When a (0001)-oriented rhombohedral ZrTi2Ni9 surface [R-3m, #166] (6.2 Å film) is calculated with DFT-HSE06, the calculated VBM–CBM gap is 0.00 eV.